Crystal & Symmetry & System & Functional & Remark & Result \\
\hline
C$_5$H$_6$IN$_3$O$_2$ & P2$_1$2$_1$2$_1$ & P = 1 GPa & HSE06+D3(BJ) & - & m$_e$* 7.01 m_0 \\
Pt$_3$Nb$_3$Ge$_2$Si & P$\bar{6}$2m & - & mBEEF & - & N(E) within ~0.2 eV of E$_F$ 0.704 states/eV per atom \\
Al$_{23}$Ta$_4$ & P6$_3$/mmc & - & HSE12s & - & mean atomic volume 17.2 Å3/atom \\
Ag$_5$CrP & P4/mmm & using the CrPd$_5$P cell parameters & OFR2 & - & magnetic moment 0.62 Bohr magnetons per atom \\
MnTaTi$_2$ & I4/mmm & - & PET-OMat-S (machine-learned potential) & - & shear modulus (VRH average) 58.98 GPa; modulus of elasticity (Hill average) 157.1 GPa; C$_{11}$ 221.4 GPa; C$_{12}$ 153.8 GPa; C$_{13}$ 101.6 GPa; C$_{33}$ 242.3 GPa \\
NbBiPb$_2$O$_6$ & C2/m & - & DFT (r2SCAN) & - & m$_e$* 0.47 m_0 \\
Sn$_2$TiLu$_3$N$_2$ & P3m1 & - & hybrid DFT (HSE06) & - & calculated band gap 0.00 eV \\
YBa$_4$SbO$_8$ & Cmmm & - & TASK & doubtful & m$_e$* 0.56 m_0 \\
Li2PtH6 & Fm-3m & -1% uniaxial strain along [110] & DFT-PBEsol & - & mean atomic volume 7.9 Å3/atom \\
Ag$_3$AsSe$_3$ & R3c & +0.75% isotropic strain within the (0001) plane & DFT-PBEsol & - & m$_e$* 0.39 m_0 \\
Bi$_5$GeS$_4$ & I4/m & - & r²SCAN-L & doubtful: it includes the strain energy of another functional's geometry & enthalpy of formation -0.11 eV per atom \\
rhombohedral AlBiO$_3$ & - & -2.4% uniaxial strain parallel to [11$\bar{2}$0] & PET-MAD-S 1.6 (machine-learned potential) & - & strain energy 4.906 meV per atom; uniaxial stress (tension positive) -5.624 GPa \\